Computed values

Ru (P63/mmc), I2 stacking fault on (0001), under 3% compressive strain along the plane's normal, counting the work against that constant stress | r2SCAN (remark: not checked against measurements) | fault energy per unit area: 835 mJ/m²
GaNi3 (Pm-3m, #221), (111) superlattice extrinsic stacking fault, 1/3[-1-12] shear on each of two adjacent planes | RPBE on r2SCAN geometries (remark: the same calculation in r2SCAN missed its lab check) | fault energy per unit area: 87.5 mJ/m²
intrinsic (111) stacking fault in compositionally disordered zinc-blende Cd0.5Mg0.5Te, solute atoms not allowed to segregate | PBEsol on r2SCAN geometries (remark: the same calculation in r2SCAN missed its lab check) | γSF: 3.1 mJ/m²
MoSi2 (I4/mmm, #139), (110) stacking fault, R = 1/4[1-11], in-plane biaxial strain ε = +2% | RPBE on r2SCAN geometries (remark: the same calculation in r2SCAN missed its lab check) | fault energy per unit area: 182 mJ/m²
CdSe (F-43m, #216), (110) antiphase boundary, translated along the interface relative to the ideal geometry | r2SCAN (remark: not checked against measurements) | fault energy per unit area: 1442 mJ/m²
CdS (F-43m, #216), (111) intrinsic stacking fault | PBEsol on r2SCAN geometries | fault energy per unit area: -6.9 mJ/m²
AlN (P6_3mc, #186), IDB* inversion domain boundary on (10-10), 3% compressive strain normal to the plane, including the work done against the constant normal stress | LDA on r2SCAN geometries (remark: not checked against measurements) | fault energy per unit area: 301 mJ/m²
Hf (P6_3/mmc, #194), T2 (I3) stacking fault on (0001) | PBEsol on r2SCAN geometries (remark: not checked against measurements) | fault energy per unit area: 397 mJ/m²
SiC (F-43m, #216), (111) coherent twin boundary, rotational twin, in-plane biaxial tension, ε = +2% | PBEsol on r2SCAN geometries (remark: not checked against measurements) | fault energy per unit area: -2.0 mJ/m²
Ir (Fm-3m, #225), (111) intrinsic stacking fault, 2% in-plane biaxial tension (strain) | PBEsol on r2SCAN geometries (remark: not checked against measurements) | fault energy per unit area: 332 mJ/m²
Au (Fm-3m), coherent twin boundary on (111), under 2% tensile biaxial strain in the plane | PBEsol on r2SCAN geometries (remark: not checked against measurements) | fault energy per unit area: 36.5 mJ/m²
AlSb (F-43m, #216), (112) antiphase boundary, average of two inequivalent boundaries | r2SCAN (remark: not checked against measurements; the two boundaries charge each other, so it depends on their spacing) | fault energy per unit area: 603 mJ/m²